MACE-MPA-0 (machine-learned potential) run on AgCuNiSn (No. 11) finished: lowest optical phonon at the zone centre (negative if imaginary) = 50.77 cm⁻¹
DFT (PBEsol) run on K2FeCuC6N6 (P-1), neutral N vacancy (site 3 of 3), 32-atom cell finished: computed widest gap near the Fermi level = 1.588 eV, computed gap between filled and empty levels = 0.000 eV
HSE06 hybrid DFT run on yttrium disilicide (No. 191), vanadium-for-silicon substitution, substituted fraction x = 1/24 (remark: doubtful: it includes the strain energy of another functional's geometry) finished: substitution energy = -0.7 eV
r2SCAN meta-GGA run on MgSc2In (No. 225), V(Mg) (q = 0), cell size N_atoms = 32 finished: density of states within about 0.4 eV of the Fermi level = 0.791 states/eV per atom